DFT results

Formula	System	Functional	Remark	Mean ICOHP of the intact back bonds to Ni, Si before the modification (surface Si bonded to 1 Br of the added atoms) [eV]	Mean ICOHP of the intact back bonds to Ni, Si after the modification (surface Si bonded to 1 Br of the added atoms) [eV]
initially bare NiSi(010) surface (Pnma, shortest axis b) at an adsorbed Br coverage of 10.6 nm⁻²	1.13 nm² cell	r2SCAN+rVV10	a rebuilt layer, which a real surface needn't reach; from a provisional projection; the starting surface has a lower form	-2.10	-2.29